Q: What does PET-MAD-S 1.6+D3(BJ) (machine-learned potential) give for GaAlO₃ (R3̄) (remark: without LO-TO splitting)?
A: The top optical phonon is 726 cm⁻¹.